the aqueous cleavage of the Si-O bond of SiF2-O in the ring SiF2O(SiH2O)3 (a cluster model of SiO2) by acid hydrolysis with H3O⁺ (3 further explicit waters, etchant at 1 mol/L, associative path) was studied in ωB97M-V/SMD//B3LYP-D4 (remark: this method missed its lab check; probably too high, as the hydronium must stay beside the bond), where its ΔG‡ at 25 °C (maximum rise in G from the reactants or any prior minimum) equals 80.3 kJ/mol, its log10 of the per-bond transition state theory rate in s⁻¹ at 25 °C in 1 M etchant equals -1.3 and its common logarithm of the per-bond second-order rate constant k_2 in L mol⁻¹ s⁻¹ (Eyring theory, 25 °C, infinite dilution) equals -1.3. the reaction Ru(acac)2(CO)2(g) + SiH3CH3(g) → RuSi(s) + 7/5 CH2CCCCH2(g) + 6 CO(g) + 36/5 H2(g) (acac: acetylacetonate) was studied in RPBE//rev-vdW-DF2 (remark: this method missed its lab check, putting depositions too far uphill), where its electronic energy of reaction equals 11.49 eV, its thermodynamic driving force as ΔG of reaction at 200 °C, each gas at 1 bar equals 1.18 eV, its thermodynamic driving force as ΔG of reaction at 300 °C, each gas at 1 bar equals -0.59 eV and its thermodynamic driving force as ΔG of reaction at 400 °C, each gas at 1 bar equals -2.37 eV. Within r2SCAN+rVV10, SiH2Cl2 on hydroxylated wurtzite-phase ZnO(0001) carrying 5.6 μ-OH groups per nm² (coverage 0.92 per nm², intact) (remark: the slab has an unscreened polarization field; at best metastable, as a reacted form is lower in r2SCAN+rVV10; a bond of the surface opens) is found to have an adsorbate charge state from Bader charge analysis (net charge, electron gain negative) of 0.07 e and a vacuum-level change caused by the adsorbate of 1.75 eV. Within ωB97M-V/SMD//B3LYP-D4, Ge–Si bond oxidation in Ge(OH)2F-SiH3 (SiGe cluster model) by aqueous H2O2 (3 further explicit waters, etchant at 1 mol/L, multistep oxidation) (remark: this method missed its lab check) is found to have a Gibbs free energy change from the separated reactants to the product complex at 25 °C of -416.8 kJ/mol.